hafnium zirconium titanium oxide HfZrTi$_2$O$_8$ (space group Cm, no. 8) by RPBE (remark: doubtful: the cell may not be fully relaxed) => hole effective mass m$_h$* harmonically averaged over directions 2.804 m_0
cubic HfPbO$_3$ (space group Pm$\bar{3}$m, no. 221), at 3 GPa by WC => hole effective mass m$_h$* harmonically averaged over directions 0.450 m_0
WMoSe4, sheet, +1.5% uniaxial strain along a shortest lattice vector by DFT-PBEsol => hole effective mass m$_h$* harmonically averaged over directions 0.523 m_0, strain energy E$_s$ 2.382 meV atom⁻¹, in-plane uniaxial stress (+ tensile, − compressive) 1.646 N/m
In5Al3P4As4 (space group Cm) by DFT-PBEsol => hole effective mass m$_h$* harmonically averaged over directions 0.144 m_0, Hill-averaged shear modulus G$_H$ 33.51 GPa, VRH-averaged elastic modulus E 86.14 GPa, Poisson's ratio ν$_H$ in the Hill approximation 0.285, empirically predicted hardness H$_V$ 5.060 GPa